Simulation summary

crystal & symmetry & system & theory & remark & result \\
\hline
Sr2MgGa2As4 & C2/m & +3% shear strain between [100] and [010] & PBEsol & - & near-Fermi-level density of states (DOS, window half-width ≈ 0.2 eV) 0.193 states/eV per atom; elastic strain energy 1.809 meV/atom; tangential stress 0.826 GPa \\
C2HgN2Te2 & C2/m & - & TASK & - & CBM effective mass 0.59 m0 \\
tetragonal PtNi₂CuTi₄ & #99 & - & r2SCAN & - & atomic volume 14.1 A^3/atom \\
rhombohedral SrB₂S₄ & #148 & - & r2SCAN & - & E_f -1.11 eV per atom \\
CaCu4Sb12 & Im-3 & - & r2SCAN & - & near-Fermi-level density of states (DOS, window half-width ≈ 0.4 eV) 0.394 states/eV per atom \\
Fe8Li3ZnGe4 & I4/mmm & - & HSE06 & doubtful: the cell isn't fully relaxed & atomic volume 14.0 A^3/atom \\
trigonal Si₂Se₃ & #162 & - & HSE06 & doubtful: it includes the strain energy of another functional's geometry & E_f -0.23 eV per atom \\
tetragonal Sc₆Ru₄FeCo & #123 & +3% uniaxial strain along [100], other dimensions held & HSE06 & doubtful & elastic strain energy 9.440 meV/atom; σ (uniaxial, tension positive) 5.985 GPa \\
rhombohedral NiAg₂Mn₂O₆ & #146 & - & PBEsol & - & atomic volume 11.1 A^3/atom \\
tetragonal Ti₄IrAu & #123 & - & LAK & - & calculated VBM–CBM gap 0.00 eV \\
monoclinic Sr₂CuN₂O₈ & #12 & - & HSE06 & - & magnetic moment per atom 0.08 Bohr magnetons per atom \\
orthorhombic La₂SbTe & #74 & - & r2SCAN & - & theoretical density 6.301 g/cm^3; mean nearest-neighbour distance 3.242 angstrom; length of lattice vector a 9.227 angstrom; unit-cell edge length b 13.05 angstrom; cell parameter along the c axis 9.228 angstrom; ⟨dNN⟩ (Te site, 6-fold coordination) 3.283 angstrom \\
rhombohedral MgZn₄S₂Se₃ & #160 & - & PBEsol & - & CBM effective mass 0.13 m0 \\
trigonal NbMo₃Se₇Te & #156 & -1% biaxial strain in the (0001) plane & GFN1-xTB (tight binding) & - & near-Fermi-level density of states (DOS, window half-width ≈ 0.4 eV) 0.375 states/eV per atom; elastic strain energy 1.664 meV/atom; average in-plane stress (σxx + σyy)/2 (tensile > 0) -1.379 GPa \\
Nb4Fe2NiPtSn4 & I-4 & - & PBEsol & - & compression modulus 170 GPa \\
monoclinic ZrPtNi₃Pd & #9 & - & r2SCAN & - & near-Fermi-level density of states (DOS, window half-width ≈ 0.4 eV) 0.930 states/eV per atom; energy relative to the R3m ordering -3.917 meV/atom \\